Simulation summary

Q: What does rev-vdW-DF2 give for the RuH₂* + H* → RuH* + H₂* step on the (0001) surface of Ru (remark: this method missed its lab check)?
A: The reaction barrier referenced to the separately adsorbed reactants is 1.03 eV.

Task: estimate the rev-vdW-DF2 result for the reaction Al(CH3)2* + MoO2F2* → Al(CH3)2F* + MoO2F* on Mo(110) (remark: this method missed its lab check; only an estimate, as no saddle converged).
Answer: reaction barrier referenced to the separately adsorbed reactants 0.38 eV